{"compound": "Mg2TeS4", "space_group": "Fdd2", "method": "DFT (r2SCAN)", "effective mass of electrons [m0]": 0.44}
{"compound": "ZnTe (zinc telluride)", "space_group": "P6_3mc", "method": "r²SCAN+rVV10", "effective mass of electrons [m0]": 0.12, "experiment": "ZnTe (F-43m): electron mass 0.12 m_e (weighted average over directions)"}
{"compound": "Rb3VO(CO3)(O2)2", "space_group": "Cm", "method": "DFT (r2SCAN)", "effective mass of electrons [m0]": 13.00}
{"compound": "C6H5ClIN", "space_group": "P2_12_12_1", "method": "r²SCAN+rVV10", "effective mass of electrons [m0]": 4.10}
{"compound": "Fr2Tl3Cl5", "space_group": "C2/m", "method": "r²SCAN+rVV10", "effective mass of electrons [m0]": 0.97}
{"compound": "Ca5TaN5", "space_group": "Pbcm", "method": "DFT (r2SCAN)", "effective mass of electrons [m0]": 0.44}
{"compound": "Fr2KI3", "space_group": "P-3m1", "method": "r²SCAN+rVV10", "effective mass of electrons [m0]": 0.34}
{"compound": "Mg3IrO6", "space_group": "R-3", "method": "DFT (r2SCAN)", "effective mass of electrons [m0]": 2.40}
{"compound": "Sr2(HF)2(HF2)2(PF6)F", "space_group": "P4_122", "method": "DFT (r2SCAN)", "effective mass of electrons [m0]": 0.60}
{"compound": "LiBa3OsO6", "space_group": "R-3c", "method": "DFT (r2SCAN)", "effective mass of electrons [m0]": 6.30}
{"compound": "BaVAsO6", "space_group": "P312", "method": "DFT (r2SCAN)", "effective mass of electrons [m0]": 1.30}
{"compound": "Cs2NiSF6", "space_group": "I4/mmm", "method": "r²SCAN+U", "effective mass of electrons [m0]": 3.80}